formula & space group & method & ΔE$_{f}$ [eV atom⁻¹] \\
\hline
Na₄SeSO₈ & F222, no. 22 & MACE-MPA-0 (machine-learned potential) & -1.73 \\